Calculated properties

When the (11-20) surface of Hf4BiAsP2 (space group P-6m2) (5.6 Å film) is calculated with PBEsol, the surface energy is 1.8 J/m^2.
When nitrogen substituting for oxygen ($\mathrm{N_{O}}$) in orthorhombic HHgOF (space group P2$_{1}$2$_{1}$2$_{1}$, no. 19) (1 in 8) is calculated with r2SCAN+D3(BJ), the substitution energy is 3.7 eV.
When a neutral titanium-site vacancy ($\mathrm{V_{Ti}}$) (6-fold site) in tetragonal Ti$_{10}$PtSb$_{5}$ (space group I422, no. 97) (32-atom cell, from the pure elements) is calculated with r2SCAN, the defect formation energy is 1.8 eV.
When a neutral boron-site vacancy ($\mathrm{V_{B}}$) (site 3 of 3) in orthorhombic HfFeB$_{4}$ (space group Cmmm, no. 65) (24-atom cell) is calculated with r2SCAN, the average nearest-neighbor outward relaxation at the defect site is -0.037 Å and the largest host-atom relaxation distance is 0.126 Å.